Ti$_4$PdAg$_3$ (P4/mmm, tetragonal) by MACE-MPA-0 (machine-learned potential) → Hill shear modulus 37.13 GPa, E$_{VRH}$ 101.2 GPa, C$_{11}$ 156.8 GPa, C$_{12}$ 93.48 GPa, C$_{13}$ 110.9 GPa, C$_{33}$ 172.2 GPa
Ba4AsBr2Cl3 (Imm2) by PET-OMat-S (machine-learned potential) → Hill shear modulus 8.88 GPa, E$_{VRH}$ 22.82 GPa, maximum zone-centre phonon frequency ω$_{max}$ of the modelled cell 157.8 1/cm, ΔH$_{mix}$ relative to Ba$_4$AsBr$_5$ (Immm) and Ba$_4$AsCl$_5$ (Immm) 6.774 meV/atom, polycrystalline Poisson's ratio ν (Hill average) 0.286, aggregate compressional wave velocity V$_P$ 2.816 km s⁻¹
BaGa$_2$SiN$_4$ (I$\bar{4}$2m, tetragonal) by GGA-PBEsol → Hill shear modulus 59.48 GPa, E$_{VRH}$ 157.0 GPa, C$_{11}$ 237.4 GPa, C$_{12}$ 119.5 GPa, C$_{13}$ 121.0 GPa
KBC (P$\bar{6}$m2, hexagonal) by GGA-PBEsol → Hill shear modulus 100.1 GPa, E$_{VRH}$ 237.2 GPa, C$_{11}$ 390.3 GPa, C$_{12}$ 67.80 GPa, C$_{13}$ -0.21 GPa, C$_{33}$ 257.3 GPa
Ni$_3$Zn$_3$Ge (R$\bar{3}$m, rhombohedral) by PET-OMat-S (machine-learned potential) → Hill shear modulus 39.15 GPa, E$_{VRH}$ 106.6 GPa, C$_{11}$ 219.9 GPa, C$_{12}$ 106.3 GPa, C$_{13}$ 71.07 GPa, C$_{33}$ 222.0 GPa
Y$_4$TeSe$_3$At$_4$ (Cm, monoclinic) by rVV10 → Hill shear modulus 5.65 GPa, E$_{VRH}$ 15.77 GPa, maximum zone-centre phonon frequency ω$_{max}$ of the modelled cell 195.8 1/cm, polycrystalline Poisson's ratio ν (Hill average) 0.396
InGa2AlSb4 (I-4) by GGA-PBEsol → Hill shear modulus 27.66 GPa, E$_{VRH}$ 70.04 GPa, C$_{11}$ 75.90 GPa, C$_{12}$ 37.21 GPa, C$_{13}$ 37.02 GPa
Cu8Ge (I4/mmm) by SevenNet-0 (machine-learned potential) → Hill shear modulus 27.68 GPa, E$_{VRH}$ 77.62 GPa, C$_{11}$ 180.9 GPa, C$_{12}$ 99.83 GPa, C$_{13}$ 118.8 GPa, C$_{33}$ 156.6 GPa